Simulation summary

Compound & System & Method & Remark & Result \\
\hline
amorphous 2:2:1 indium-gallium-zinc oxide & In atom (bonded to 6 O; 2.46 Å from the defect) at interstitial H (charge +1; as a hydroxyl; nearest metals Ga at 2.4 Å, In at 2.5 Å, Ga at 2.5 Å, Zn at 2.6 Å and Ga at 2.9 Å) & DFT-r2SCAN & not checked against measurements; a learned potential made the glass; without the cell's charged background, about 0.2 eV higher per unit of positive charge; with the core hole its sign may differ & initial-state ΔBE(In 1s) vs. the In mean in the defect-free film -0.11 eV; defect-induced initial-state shift in the In 1s binding energy of the same atom 0.23 eV \\
amorphous InGaZnO4 of low density (5.53 g/cm³) & In atom (bonded to 5 O; 3.30 Å from the defect) at an O vacancy (charge +2; the missing O was bonded to 2 In and 1 Ga; nearest metals In at 2.2 Å, Ga at 2.3 Å, In at 2.4 Å, In at 3.3 Å and Ga at 3.6 Å) & DFT-r2SCAN & not checked against measurements; a learned potential made the glass; without the cell's charged background, about 0.2 eV higher per unit of positive charge; with the core hole its sign may differ & initial-state ΔBE(In 1s) vs. the In mean in the defect-free film -0.05 eV; defect-induced initial-state shift in the In 1s binding energy of the same atom -0.02 eV \\
amorphous 4:2:3 indium-gallium-zinc oxide & In atom (neighbours O at 2.13, 2.14, 2.15, 2.24, 2.25 and 2.41 Å; nearest metal Ga at 3.04 Å), defect-free quenched configuration #6 & DFT-r2SCAN & not checked against measurements; a learned potential made the glass & initial-state ΔBE(In 1s) vs. the In mean in the defect-free film 0.30 eV \\
amorphous indium zinc oxide with an atomic In:Zn ratio of 1:1 & In atom (bonded to 6 O; to 5 O without the defect; 3.20 Å from the defect) at interstitial H (charge -1; as H on metal; nearest metals Zn at 1.6 Å, In at 1.9 Å, Zn at 2.4 Å, Zn at 2.7 Å and In at 2.8 Å) & DFT-r2SCAN & not checked against measurements; a learned potential made the glass; usually not the lowest form at this charge; without the cell's charged background, about 0.2 eV higher per unit of positive charge; with the core hole its sign may differ & initial-state ΔBE(In 1s) vs. the In mean in the defect-free film 0.12 eV; defect-induced initial-state shift in the In 1s binding energy of the same atom -0.14 eV \\
amorphous-phase In$_{2}$O$_{3}$ & In atom (bonded to 5 O; 3.24 Å from the defect) at interstitial H (charge +1; as a hydroxyl; nearest metals In at 2.6 Å, In at 2.7 Å, In at 2.8 Å, In at 2.9 Å and In at 3.1 Å) & DFT-r2SCAN & not checked against measurements; a learned potential made the glass; without the cell's charged background, about 0.2 eV higher per unit of positive charge; with the core hole its sign may differ & initial-state ΔBE(In 1s) vs. the In mean in the defect-free film 0.00 eV; defect-induced initial-state shift in the In 1s binding energy of the same atom 0.19 eV \\
amorphous 10:1:1 indium-gallium-zinc oxide & In atom (bonded to 6 O; 3.62 Å from the defect) at interstitial H (charge -1; as a hydroxyl; nearest metals In at 2.6 Å, Ga at 2.7 Å, In at 2.7 Å, In at 3.1 Å and Zn at 3.2 Å) & DFT-r2SCAN & not checked against measurements; a learned potential made the glass; metals trap two of the electrons, and in HSE06 such forms are almost never as stable as charge +1; includes a lasting rearrangement of the glass; without the cell's charged background, about 0.2 eV higher per unit of positive charge; with the core hole its sign may differ & initial-state ΔBE(In 1s) vs. the In mean in the defect-free film -0.27 eV; defect-induced initial-state shift in the In 1s binding energy of the same atom -0.13 eV \\
amorphous indium gallium oxide with an atomic In:Ga ratio of 1:1 & In atom (bonded to 5 O; to 6 O without the defect; 2.49 Å from the defect) at an O vacancy (charge 0; the missing O was bonded to 4 In; nearest metals In at 1.7 Å, In at 2.1 Å, In at 2.5 Å, In at 2.6 Å and Ga at 3.8 Å) & DFT-r2SCAN & not checked against measurements; a learned potential made the glass; includes a lasting rearrangement of the glass; with the core hole its sign may differ & initial-state ΔBE(In 1s) vs. the In mean in the defect-free film -0.25 eV; defect-induced initial-state shift in the In 1s binding energy of the same atom -0.06 eV \\
amorphous In-Ga-Zn oxide (In:Ga:Zn = 1:4:1) & In atom (bonded to 5 O; to 6 O without the defect; 2.51 Å from the defect) at an O vacancy (charge +2; the missing O was bonded to 1 In and 2 Ga; nearest metals Ga at 2.4 Å, In at 2.5 Å, Ga at 2.9 Å, Ga at 2.9 Å and Ga at 3.3 Å) & DFT-r2SCAN & not checked against measurements; a learned potential made the glass; without the cell's charged background, about 0.2 eV higher per unit of positive charge; with the core hole its sign may differ & initial-state ΔBE(In 1s) vs. the In mean in the defect-free film 0.20 eV; defect-induced initial-state shift in the In 1s binding energy of the same atom 0.48 eV \\
amorphous 3:1:1 indium-gallium-zinc oxide & In atom (neighbours O at 2.03, 2.08, 2.20 and 2.36 Å; H at 1.86 Å; nearest metal In at 3.09 Å; 1.86 Å from the defect) at an O vacancy holding two H (charge +2; as one H on metal and a hydroxyl; the missing O was bonded to 2 In and 2 Zn; nearest metals In at 2.0 Å, Zn at 2.2 Å, In at 2.4 Å, Zn at 2.7 Å and Zn at 3.1 Å) & DFT-r2SCAN & not checked against measurements; a learned potential made the glass; without the cell's charged background, about 0.2 eV higher per unit of positive charge; with the core hole its sign may differ & initial-state ΔBE(In 1s) vs. the In mean in the defect-free film 0.67 eV; defect-induced initial-state shift in the In 1s binding energy of the same atom 0.70 eV \\
amorphous 1:1:2 indium-gallium-zinc oxide & In atom (with a share of the trapped electrons; neighbours O at 2.14, 2.15 and 2.26 Å; nearest metal Zn at 2.53 Å; 2.33 Å from the defect) at an O vacancy holding one H (charge -1; as H on metal; the missing O was bonded to 1 In, 1 Ga and 2 Zn; nearest metals Zn at 2.1 Å, In at 2.3 Å, Zn at 2.3 Å, Ga at 2.5 Å and Ga at 3.4 Å) & DFT-r2SCAN & not checked against measurements; a learned potential made the glass; metals trap two of the electrons, and in HSE06 such forms are almost never as stable as charge +1; includes a lasting rearrangement of the glass; without the cell's charged background, about 0.2 eV higher per unit of positive charge; with the core hole its sign may differ & initial-state ΔBE(In 1s) vs. the In mean in the defect-free film 0.32 eV; defect-induced initial-state shift in the In 1s binding energy of the same atom -0.14 eV \\
amorphous In-Ga-Zn oxide (In:Ga:Zn = 1:2:1) & In atom (bonded to 5 O; 3.97 Å from the defect) at interstitial H (charge -1; as H on metal; nearest metals Ga at 1.6 Å, Ga at 2.4 Å, Ga at 2.7 Å, Ga at 2.8 Å and Zn at 3.4 Å) & DFT-r2SCAN & not checked against measurements; a learned potential made the glass; usually not the lowest form at this charge; without the cell's charged background, about 0.2 eV higher per unit of positive charge; with the core hole its sign may differ & initial-state ΔBE(In 1s) vs. the In mean in the defect-free film 0.29 eV; defect-induced initial-state shift in the In 1s binding energy of the same atom -0.12 eV \\
amorphous In-Zn oxide (In:Zn = 5:1) & In atom (bonded to 5 O and 1 H; to 6 O without the defect; 2.28 Å from the defect) at an O vacancy holding two H (charge +2; as one H on metal and a hydroxyl; the missing O was bonded to 3 In; nearest metals In at 2.1 Å, In at 2.1 Å, In at 2.3 Å, In at 3.4 Å and In at 3.6 Å) & DFT-r2SCAN & not checked against measurements; a learned potential made the glass; includes a lasting rearrangement of the glass; without the cell's charged background, about 0.2 eV higher per unit of positive charge; with the core hole its sign may differ & initial-state ΔBE(In 1s) vs. the In mean in the defect-free film 0.25 eV; defect-induced initial-state shift in the In 1s binding energy of the same atom 0.38 eV \\
amorphous indium zinc oxide with an atomic In:Zn ratio of 1:3 & In atom (bonded to 5 O and 1 H; to 6 O without the defect; 1.96 Å from the defect) at an O vacancy holding two H (charge 0; as two H on metals; the missing O was bonded to 1 In and 3 Zn; nearest metals Zn at 2.1 Å, Zn at 2.1 Å, Zn at 2.3 Å, In at 2.3 Å and Zn at 3.2 Å) & DFT-r2SCAN & not checked against measurements; a learned potential made the glass; with the core hole its sign may differ & initial-state ΔBE(In 1s) vs. the In mean in the defect-free film 0.66 eV; defect-induced initial-state shift in the In 1s binding energy of the same atom 0.33 eV \\
amorphous indium zinc oxide with an atomic In:Zn ratio of 2:1 & In atom (with a share of the trapped electrons; neighbours O at 2.14, 2.16, 2.20 and 2.42 Å; nearest metal In at 2.80 Å; 2.84 Å from the defect) at interstitial H (charge -1; as a hydroxyl; nearest metals In at 2.5 Å, In at 2.8 Å, In at 2.8 Å, In at 3.1 Å and In at 3.4 Å) & DFT-r2SCAN & not checked against measurements; a learned potential made the glass; metals trap two of the electrons, and in HSE06 such forms are almost never as stable as charge +1; includes a lasting rearrangement of the glass; without the cell's charged background, about 0.2 eV higher per unit of positive charge; with the core hole its sign may differ & initial-state ΔBE(In 1s) vs. the In mean in the defect-free film 0.14 eV; defect-induced initial-state shift in the In 1s binding energy of the same atom 0.51 eV \\
amorphous 2:1:1 indium-gallium-zinc oxide & In atom (bonded to 6 O; 3.77 Å from the defect) at an O vacancy holding one H (charge +1; as H on metal; the missing O was bonded to 2 In and 1 Ga; nearest metals In at 2.1 Å, In at 2.1 Å, Ga at 2.8 Å, Zn at 3.7 Å and Ga at 3.9 Å) & DFT-r2SCAN & not checked against measurements; a learned potential made the glass; includes a lasting rearrangement of the glass; without the cell's charged background, about 0.2 eV higher per unit of positive charge; with the core hole its sign may differ & initial-state ΔBE(In 1s) vs. the In mean in the defect-free film 0.21 eV; defect-induced initial-state shift in the In 1s binding energy of the same atom 0.02 eV \\
amorphous indium gallium oxide with an atomic In:Ga ratio of 3:1 & In atom (bonded to 5 O; 3.85 Å from the defect) at an O vacancy (charge +2; the missing O was bonded to 2 In and 1 Ga; nearest metals In at 2.1 Å, Ga at 2.4 Å, In at 2.8 Å, In at 3.1 Å and In at 3.5 Å) & DFT-r2SCAN & not checked against measurements; a learned potential made the glass; includes a lasting rearrangement of the glass; without the cell's charged background, about 0.2 eV higher per unit of positive charge; with the core hole its sign may differ & initial-state ΔBE(In 1s) vs. the In mean in the defect-free film 0.41 eV; defect-induced initial-state shift in the In 1s binding energy of the same atom 0.24 eV \\
amorphous 5:1:3 indium-gallium-zinc oxide & In atom (neighbours O at 2.09, 2.18, 2.27, 2.28 and 2.40 Å; H at 1.78 Å; nearest metal Zn at 2.92 Å; 1.78 Å from the defect) at interstitial H (charge -1; as H on metal; nearest metals In at 1.8 Å, Zn at 1.9 Å, In at 2.7 Å, Zn at 2.8 Å and Zn at 3.6 Å) & DFT-r2SCAN & not checked against measurements; a learned potential made the glass; usually not the lowest form at this charge; without the cell's charged background, about 0.2 eV higher per unit of positive charge; with the core hole its sign may differ & initial-state ΔBE(In 1s) vs. the In mean in the defect-free film -0.31 eV; defect-induced initial-state shift in the In 1s binding energy of the same atom -0.40 eV \\
amorphous 4:1:1 indium-gallium-zinc oxide & In atom (neighbours O at 2.09, 2.10, 2.12, 2.16 and 2.22 Å; nearest metal Zn at 3.12 Å; 2.29 Å from the defect) at an O vacancy (charge +2; the missing O was bonded to 4 In; nearest metals In at 2.3 Å, In at 2.3 Å, In at 2.5 Å, In at 2.6 Å and Ga at 3.7 Å) & DFT-r2SCAN & not checked against measurements; a learned potential made the glass; without the cell's charged background, about 0.2 eV higher per unit of positive charge; with the core hole its sign may differ & initial-state ΔBE(In 1s) vs. the In mean in the defect-free film 0.55 eV; defect-induced initial-state shift in the In 1s binding energy of the same atom 0.87 eV \\
amorphous indium gallium oxide with an atomic In:Ga ratio of 2:1 & In atom (bonded to 6 O; 3.98 Å from the defect) at an O vacancy holding one H (charge +1; as H on metal; the missing O was bonded to 3 In and 1 Ga; nearest metals In at 2.1 Å, Ga at 2.1 Å, In at 2.4 Å, In at 2.6 Å and In at 3.3 Å) & DFT-r2SCAN & not checked against measurements; a learned potential made the glass; without the cell's charged background, about 0.2 eV higher per unit of positive charge; with the core hole its sign may differ & initial-state ΔBE(In 1s) vs. the In mean in the defect-free film -0.05 eV; defect-induced initial-state shift in the In 1s binding energy of the same atom -0.01 eV \\
amorphous 5:1:6 indium-gallium-zinc oxide & In atom (bonded to 4 O; to 6 O without the defect; 2.52 Å from the defect) at interstitial H (charge -1; as a hydroxyl; nearest metals Zn at 2.4 Å, Zn at 2.5 Å, In at 2.5 Å, Zn at 2.5 Å and In at 2.9 Å) & DFT-r2SCAN & not checked against measurements; a learned potential made the glass; metals trap two of the electrons, and in HSE06 such forms are almost never as stable as charge +1; includes a lasting rearrangement of the glass; without the cell's charged background, about 0.2 eV higher per unit of positive charge; with the core hole its sign may differ & initial-state ΔBE(In 1s) vs. the In mean in the defect-free film 0.57 eV; defect-induced initial-state shift in the In 1s binding energy of the same atom 0.50 eV \\
amorphous 2:1:2 indium-gallium-zinc oxide & In atom (with a share of the trapped electrons; neighbours O at 2.16, 2.26, 2.28, 2.34 and 2.65 Å; nearest metal Ga at 2.59 Å; 4.85 Å from the defect) at interstitial H (charge -1; as a hydroxyl; nearest metals Zn at 2.3 Å, Ga at 2.5 Å, Ga at 2.5 Å, Zn at 2.6 Å and Zn at 2.8 Å) & DFT-r2SCAN & not checked against measurements; a learned potential made the glass; metals trap two of the electrons, and in HSE06 such forms are almost never as stable as charge +1; without the cell's charged background, about 0.2 eV higher per unit of positive charge; with the core hole its sign may differ & initial-state ΔBE(In 1s) vs. the In mean in the defect-free film 0.37 eV; defect-induced initial-state shift in the In 1s binding energy of the same atom -0.14 eV \\
amorphous In-Ga-Zn oxide (In:Ga:Zn = 2:1:3) & In atom (neighbours O at 2.05, 2.12, 2.13, 2.17 and 2.22 Å; nearest metal Zn at 2.92 Å; 2.35 Å from the defect) at an O vacancy (charge +2; the missing O was bonded to 2 In and 1 Zn; nearest metals Zn at 2.1 Å, In at 2.2 Å, In at 2.3 Å, In at 3.3 Å and Zn at 3.5 Å) & DFT-r2SCAN & not checked against measurements; a learned potential made the glass; without the cell's charged background, about 0.2 eV higher per unit of positive charge; with the core hole its sign may differ & initial-state ΔBE(In 1s) vs. the In mean in the defect-free film -0.08 eV; defect-induced initial-state shift in the In 1s binding energy of the same atom 0.86 eV \\
amorphous indium gallium oxide with an atomic In:Ga ratio of 1:2 & In atom (with a share of the trapped electrons; neighbours O at 2.21, 2.32 and 2.37 Å; H at 2.26 Å; nearest metal Ga at 3.14 Å; 2.02 Å from the defect) at an O vacancy holding one H (charge -1; as H on metal; the missing O was bonded to 1 In and 3 Ga; nearest metals In at 2.0 Å, Ga at 2.1 Å, Ga at 2.2 Å, Ga at 2.4 Å and Ga at 3.2 Å) & DFT-r2SCAN & not checked against measurements; a learned potential made the glass; metals trap two of the electrons, and in HSE06 such forms are almost never as stable as charge +1; without the cell's charged background, about 0.2 eV higher per unit of positive charge; with the core hole its sign may differ & initial-state ΔBE(In 1s) vs. the In mean in the defect-free film 0.16 eV; defect-induced initial-state shift in the In 1s binding energy of the same atom -0.17 eV \\